Calculated properties

compound  case  functional  remark  result
amorphous multicomponent oxide with In, Ga and Zn cations in a mole ratio of 1:1:4  O atom (bonded to 2 In and 2 Zn; 2.96 Å from the defect) at interstitial H (charge +1; as a hydroxyl; nearest metals Zn at 2.4 Å, Ga at 2.4 Å, Zn at 2.6 Å, In at 2.7 Å and Ga at 2.8 Å)  HSE06 on r2SCAN geometries  such values missed their lab check; a learned potential made the glass; includes a lasting rearrangement of the glass  ¹⁷O quadrupolar coupling constant C_Q 2.22 MHz
amorphous Ga-Zn-O with Ga:Zn = 2:1  O atom (bonded to 3 Ga; 2.48 Å from the defect) at an O vacancy (charge +2; the missing O was bonded to 2 Ga and 1 Zn; nearest metals Ga at 2.3 Å, Zn at 2.3 Å, Ga at 2.4 Å, Ga at 3.1 Å and Ga at 3.4 Å)  r2SCAN  such values missed their lab check; a learned potential made the glass  ¹⁷O quadrupolar coupling constant C_Q 5.44 MHz; quadrupolar asymmetry 0.29
amorphous Ga-Zn-O with Ga:Zn = 1:5  O atom (bonded to 4 Zn; 2.50 Å from the defect) at an O vacancy (charge +2; the missing O was bonded to 4 Zn; nearest metals Zn at 1.6 Å, Zn at 1.9 Å, Zn at 2.2 Å, Zn at 2.5 Å and Zn at 3.1 Å)  LAK on r2SCAN geometries  such values missed their lab check; a learned potential made the glass; includes a lasting rearrangement of the glass  ¹⁷O quadrupolar coupling constant C_Q 2.06 MHz
amorphous In-Ga-O with In:Ga = 3:1  O atom (bonded to 4 In at 2.15 to 2.37 Å), pristine, quenched model 6  r2SCAN with semicore states  such values missed their lab check; a learned potential made the glass  ¹⁷O quadrupolar coupling constant C_Q -2.27 MHz
amorphous In2O3  O atom (bonded to 4 In; 2.82 Å from the defect) at an O vacancy holding one H (charge +1; as H on metal; the missing O was bonded to 4 In; nearest metals In at 2.0 Å, In at 2.4 Å, In at 2.5 Å, In at 2.6 Å and In at 3.4 Å)  r2SCAN  such values missed their lab check; a learned potential made the glass; the sign means little, as η is near 1  ¹⁷O quadrupolar coupling constant C_Q 1.82 MHz; quadrupolar asymmetry 0.90
amorphous Ga-Zn-O with Ga:Zn = 1:2  O atom (bonded to 2 Ga and 1 Zn; 3.43 Å from the defect) at interstitial H (charge -1; as a hydroxyl; nearest metals Zn at 2.4 Å, Zn at 2.6 Å, Zn at 2.6 Å, Zn at 2.6 Å and Zn at 2.7 Å)  HSE06 on r2SCAN geometries  such values missed their lab check; a learned potential made the glass; metals trap two of the electrons, and in HSE06 such forms are almost never as stable as charge +1; includes a lasting rearrangement of the glass  ¹⁷O quadrupolar coupling constant C_Q 4.99 MHz
amorphous In-Ga oxide (In:Ga = 1:1)  O atom (bonded to 1 In and 2 Ga; 2.87 Å from the defect) at an O vacancy holding one H (charge -1; as H on metal; the missing O was bonded to 2 In and 1 Ga; nearest metals Ga at 1.9 Å, In at 2.3 Å, In at 2.5 Å, In at 3.6 Å and Ga at 3.7 Å)  HSE06 on r2SCAN geometries  such values missed their lab check; a learned potential made the glass; it may ionize in a larger cell; metals trap two of the electrons, and in HSE06 such forms are almost never as stable as charge +1  ¹⁷O quadrupolar coupling constant C_Q 6.22 MHz
amorphous In-Ga-O with In:Ga = 1:5  O atom (bonded to 3 Ga; 3.17 Å from the defect) at an O vacancy (charge 0; the missing O was bonded to 1 In and 2 Ga; nearest metals Ga at 1.3 Å, Ga at 1.4 Å, In at 2.6 Å, Ga at 3.3 Å and In at 3.7 Å)  HSE06 on r2SCAN geometries  such values missed their lab check; a learned potential made the glass  ¹⁷O quadrupolar coupling constant C_Q 3.02 MHz
amorphous multicomponent oxide with In, Ga and Zn cations in a mole ratio of 1:3:6  O atom (bonded to 2 Ga and 1 Zn; 3.33 Å from the defect) at interstitial H (charge +1; as a hydroxyl; nearest metals Zn at 2.5 Å, Ga at 2.7 Å, In at 2.8 Å, Zn at 3.0 Å and Zn at 3.1 Å)  HSE06 on r2SCAN geometries  such values missed their lab check; a learned potential made the glass  ¹⁷O quadrupolar coupling constant C_Q 5.08 MHz
amorphous InGaZnO4 of low density (5.24 g/cm³)  O atom (bonded to 3 In; 3.97 Å from the defect) at an O vacancy with one H 2.5 Å away (charge -1; as H on metal; the missing O was bonded to 1 In and 2 Zn; the metals nearest to the vacant site are Zn at 1.2 Å, In at 1.9 Å, Zn at 2.8 Å, Ga at 3.1 Å and Ga at 3.4 Å)  r2SCAN  such values missed their lab check; a learned potential made the glass; metals trap two of the electrons, and in HSE06 such forms are almost never as stable as charge +1  ¹⁷O quadrupolar coupling constant C_Q 4.31 MHz; quadrupolar asymmetry 0.37
amorphous multicomponent oxide with In, Ga and Zn cations in a mole ratio of 2:3:1  O atom (neighbours Ga at 1.81 Å (which has 4 O), Zn at 1.90 Å (4 O), Zn at 2.00 Å (3 O); 3.02 Å from the defect) at an O vacancy (charge 0; the missing O was bonded to 2 In, 1 Ga and 1 Zn; nearest metals Zn at 1.4 Å, In at 1.8 Å, In at 2.3 Å, Ga at 2.7 Å and Ga at 3.8 Å)  r2SCAN  such values missed their lab check; a learned potential made the glass  ¹⁷O quadrupolar coupling constant C_Q 4.55 MHz; quadrupolar asymmetry 0.20
amorphous In-Zn-O with In:Zn = 5:1  O atom (bonded to 3 In and 1 Zn; 3.68 Å from the defect) at interstitial H (charge -1; as a hydroxyl; nearest metals In at 2.6 Å, In at 2.8 Å, In at 2.8 Å, In at 2.8 Å and In at 2.8 Å)  HSE06 on r2SCAN geometries  such values missed their lab check; a learned potential made the glass; it may ionize in a larger cell; metals trap two of the electrons, and in HSE06 such forms are almost never as stable as charge +1; includes a lasting rearrangement of the glass  ¹⁷O quadrupolar coupling constant C_Q -2.59 MHz
amorphous multicomponent oxide with In, Ga and Zn cations in a mole ratio of 4:1:1  O atom (bonded to 2 In and 1 Ga; 2.10 Å from the defect) at interstitial H (charge -1; as a hydroxyl; nearest metals Zn at 2.4 Å, In at 2.7 Å, In at 3.1 Å, Ga at 3.1 Å and Ga at 3.2 Å)  LAK on r2SCAN geometries  such values missed their lab check; a learned potential made the glass; it may ionize in a larger cell; metals trap two of the electrons, and in HSE06 such forms are almost never as stable as charge +1; includes a lasting rearrangement of the glass  ¹⁷O quadrupolar coupling constant C_Q 3.27 MHz
amorphous In-Zn-O with In:Zn = 2:1  O atom (bonded to 4 In; 2.80 Å from the defect) at an O vacancy with one H 2.7 Å away (charge -1; as H on metal; the missing O was bonded to 3 In and 1 Zn; the metals nearest to the vacant site are In at 1.5 Å, In at 2.1 Å, Zn at 2.2 Å, In at 2.4 Å and In at 3.7 Å)  r2SCAN  such values missed their lab check; a learned potential made the glass; it may ionize in a larger cell; metals trap two of the electrons, and in HSE06 such forms are almost never as stable as charge +1  ¹⁷O quadrupolar coupling constant C_Q 2.86 MHz; quadrupolar asymmetry 0.57
amorphous multicomponent oxide with In, Ga and Zn cations in a mole ratio of 2:1:3  O atom (bonded to 1 Ga and 3 Zn; 3.13 Å from the defect) at an O vacancy (charge 0; the missing O was bonded to 1 In and 2 Zn; nearest metals Zn at 1.2 Å, In at 1.8 Å, Zn at 2.5 Å, Zn at 3.3 Å and Zn at 3.3 Å)  r2SCAN  such values missed their lab check; a learned potential made the glass  ¹⁷O quadrupolar coupling constant C_Q -2.48 MHz; quadrupolar asymmetry 0.47
amorphous Ga2O3  O atom (bonded to 4 Ga; to 3 Ga without the defect; 3.30 Å from the defect) at interstitial H (charge +1; as a hydroxyl; nearest metals Ga at 2.3 Å, Ga at 2.6 Å, Ga at 2.7 Å, Ga at 2.7 Å and Ga at 2.9 Å)  LAK on r2SCAN geometries  such values missed their lab check; a learned potential made the glass  ¹⁷O quadrupolar coupling constant C_Q -2.94 MHz